DFT results

Co2NiSi3, (11-20) surface slab, about 8 Å thick ({110} on the underlying cubic axes), with Mn for the outermost Co
functional: r2SCAN-L
WF: 4.71 eV

Au2CaSi2 in I4/mmm, (100) face, 12.9 Å film
functional: PBEsol
WF: 4.35 eV